Simulation summary

## Si-Si bond cleavage in SiH₂(OH)-SiH₂OH (a cluster model of silicon) by F⁻ in aqueous solution, 3 additional explicit H₂O, etchant at 1 mol L⁻¹, alternative pathway (associative) rather than the lowest found
ωB97M-V/SMD//B3LYP-D4 results
remark: this method missed its lab check
Gibbs energy barrier at 25 °C (largest rise from the reactants or any minimum reached first): 66.1 kJ/mol

## aqueous cleavage of the Si-O bond of SiH(SiH3)2-OH (a cluster model of silicon) by F⁻, 1 M etchant, 3 more waters treated explicitly, associative channel
PBE0-D3(BJ)/SMD//B3LYP-D4 results
remark: this method missed its lab check
Gibbs energy barrier at 25 °C (largest rise from the reactants or any minimum reached first): 84.2 kJ/mol
log10 of the Eyring rate per bond in s⁻¹ (25 °C, 1 mol/L of etchant): -2.0

## the aqueous cleavage of the Sn-O bond of Sn(OH)3-OGa(OH)2(H2O) (a cluster model of an oxide of In, Ga, Zn or Sn, such as IGZO or ITO) by HF, 3 further explicit waters, etchant at 1 mol/L, a path on which the metal first binds the new group
ωB97M-V/C-PCM//B3LYP-D4 results
remark: this method missed its lab check; the metal has fewer neighbors than in many solids, so may react far more easily than its film; the metal may hold too few waters; ωB97M-V's barriers on metals are below measured ones; forms with a further bridge, which can be much lower, were left out
Gibbs energy barrier at 25 °C (largest rise from the reactants or any minimum reached first): 55.6 kJ/mol
log10 of the Eyring rate per bond in s⁻¹ (25 °C, 1 mol/L of etchant): 3.1

## the aqueous cleavage of the Si-Si bond of Si(SiH3)2F-SiH3 (a cluster model of silicon) by OH⁻, 3 further explicit waters, etchant at 1 mol/L, associative path
PBE0-D3(BJ)/SMD//B3LYP-D4 results
remark: this method missed its lab check; rough, as its top isn't a saddle
Gibbs energy barrier at 25 °C (largest rise from the reactants or any minimum reached first): 24.2 kJ/mol
log10 of the Eyring rate per bond in s⁻¹ (25 °C, 1 mol/L of etchant): 8.5

## aqueous-phase rupture of the Si–Ge linkage in SiH₂(GeH₃)-GeH₃, a cluster mimicking SiGe, by HF₂⁻ in the presence of NH₄⁺, associative route in 1 M pre-associated etchant with 3 extra explicit solvent waters, an alternative to the lowest-lying route located
LC-ωPBE-D3(BJ)/SMD//B3LYP-D4 results
remark: this method missed its lab check; ωB97M-V's barriers for Ge and SiGe are far above those from measured etch rates
Gibbs energy barrier at 25 °C (largest rise from the reactants or any minimum reached first): 104.8 kJ/mol

## aqueous reaction Si(OH)₃-OH + NH₃ (Si-O bond cleavage), 1 M etchant, 3 more waters treated explicitly, associative channel
r2SCAN-D4/SMD//B3LYP-D4 results
remark: this method missed its lab check
Gibbs energy barrier at 25 °C (largest rise from the reactants or any minimum reached first): 94.0 kJ/mol
log10 of the Eyring rate per bond in s⁻¹ (25 °C, 1 mol/L of etchant): -3.7

## the aqueous cleavage of the Si-N bond of Si(NHSiH3)2(OH)-NHSiH3 (a cluster model of silicon nitride) by water (helped by HF), 3 further explicit waters, etchant at 1 mol/L, associative path
PBE0-D3(BJ)/SMD//B3LYP-D4 results
remark: this method missed its lab check; ωB97M-V's Si-N barriers are far below those from measured etch rates
Gibbs energy barrier at 25 °C (largest rise from the reactants or any minimum reached first): 67.0 kJ/mol
log10 of the Eyring rate per bond in s⁻¹ (25 °C, 1 mol/L of etchant): 1.0

## cleavage of the In–O bond by H₃PO₄ in water for the In(OH)₂(H₂O)-OIn(OH)₂(H₂O) cluster model of In₂O₃, alternative path (not the lowest found) with the incoming ligand adding to the metal first, 3 extra explicit waters, 1 M etchant
LC-ωPBE-D3(BJ)/SMD//B3LYP-D4 results
remark: this method missed its lab check; the metal has fewer neighbors than in many solids, so may react far more easily than its film; the metal may hold too few waters; ωB97M-V's barriers on metals are below measured ones; forms with a further bridge, which can be much lower, were left out
Gibbs energy barrier at 25 °C (largest rise from the reactants or any minimum reached first): 40.0 kJ/mol